DFT results

crystal & symmetry & case & functional & result \\
\hline
Ga$_2$BP$_3$ & Cmc2$_1$, no. 36 & - & PBEsol & lowest optical-branch frequency at the BZ center (negative for an imaginary mode) 94.59 1/cm; average ε$_∞$ 10.98; mean long-wavelength refractive index 3.313 \\
Pt$_6$SnPb$_5$ & R32, no. 155 & -2.25% biaxial strain in the (0001) plane & HSE06 & lowest optical-branch frequency at the BZ center (negative for an imaginary mode) 51.66 1/cm \\
Hf2V3Co & R-3m & +1% uniaxial strain along [11-20] & SevenNet-0 (machine-learned potential) & lowest optical-branch frequency at the BZ center (negative for an imaginary mode) 48.48 1/cm \\
K$_2$CrO$_2$ & P$\bar{3}$m1, no. 164 & - & HSE06 & lowest optical-branch frequency at the BZ center (negative for an imaginary mode) -91.85 1/cm \\